Simulation summary

Calculations on BaCoCu2O4 (P4/mmm, No. 123) with mTASK yield an electronic density of states near the Fermi level (within about 0.2 eV) of 0.278 states/eV per atom, a spin polarization near the Fermi level of 50.68 % and a highest spin moment of any atom of 2.193 Bohr magnetons.
With PBEsol, we obtain for ZrGaAl2 (I4/mmm, No. 139) an electronic density of states near the Fermi level (within about 0.2 eV) of 0.310 states/eV per atom and a Fermi-surface average of vF of 6.672 10⁵ m/s.